Computed values

According to PBE0-D3(BJ)//ωB97X-D3(BJ), gaseous InCl3(thf) (name: trichloro(tetrahydrofuran)indium) (remark: not checked against measurements) has a vertical ionization energy of 10.41 eV, an adiabatic ionization energy of 9.74 eV, a vertical electron affinity of 0.25 eV, an adiabatic electron affinity (the anion is in loosely held pieces) of 1.62 eV and an anion vertical detachment energy (the anion is in loosely held pieces) of 3.64 eV.
According to r2SCAN-D4//ωB97X-D3(BJ), gaseous Ag(MeCp) (name: (methylcyclopentadienyl)silver) (remark: not checked against measurements) has a vertical ionization energy of 7.19 eV, an adiabatic ionization energy (the cation is rearranged) of 6.85 eV, a vertical electron affinity of 1.19 eV, an adiabatic electron affinity of 1.31 eV and an anion vertical detachment energy of 1.55 eV.
According to PBE0-D3(BJ)//ωB97X-D3(BJ), gaseous Nb(NtBu)Br3 (name: tribromo(tert-butylimido)niobium) (remark: not checked against measurements) has a vertical ionization energy of 9.35 eV, an adiabatic ionization energy of 8.97 eV, a vertical electron affinity of 1.32 eV, an adiabatic electron affinity of 1.81 eV and an anion vertical detachment energy of 2.20 eV.
At the CCSD(T)//ωB97X-D3(BJ) level, gaseous TiCl2(OEt) (name: dichloro(ethoxo)titanium) (remark: not checked against measurements; a large triples correction) shows a vertical ionization energy of 8.23 eV and an adiabatic ionization energy of 7.94 eV.
According to PBE0-D3(BJ)//ωB97X-D3(BJ), gaseous GaH3(NH3) (name: amminetrihydridogallium) (remark: not checked against measurements) has a vertical ionization energy of 9.80 eV and an adiabatic ionization energy (the cation is in loosely held pieces) of 8.40 eV.
According to PBE0-D3(BJ)//ωB97X-D3(BJ), gaseous Me-amd (name: the neutral radical of the N,N'-dimethylacetamidinato ligand) (remark: not checked against measurements) has a vertical ionization energy of 9.03 eV, an adiabatic ionization energy (the cation is rearranged) of 8.20 eV, a vertical electron affinity of 1.38 eV and an anion vertical detachment energy of 1.70 eV.
At the B2GP-PLYP-D3(BJ)//ωB97X-D3(BJ) level, gaseous BMe2(NMe3) (name: dimethyl(trimethylamine)boron) (remark: not checked against measurements) shows a vertical ionization energy of 5.03 eV and an adiabatic ionization energy of 4.13 eV.
According to r2SCAN-D4//ωB97X-D3(BJ), gaseous Al(dmae) (name: (2-dimethylaminoethoxo)aluminium) (remark: not checked against measurements) has a vertical ionization energy of 6.93 eV and an adiabatic ionization energy of 6.54 eV.